Simulation summary

rhombohedral Ba7Sc(BO3)6 [R-3] by DFT-r2SCAN -> unscreened plasma frequency 0.50 eV, √⟨v_F²⟩ 0.63 ×10⁵ m/s, interconnect figure of merit ρλ 134 ×10⁻¹⁶ Ω m², minimum plasma frequency 0.48 eV, ωp,max 0.54 eV, ρλ along the most favorable axis 118 ×10⁻¹⁶ Ω m²
triclinic Ag(HF2)F3 [P-1] by r2SCAN+rVV10 -> minimum H–F interatomic distance 1.14 angstrom, minimum Ag–F interatomic distance 1.88 angstrom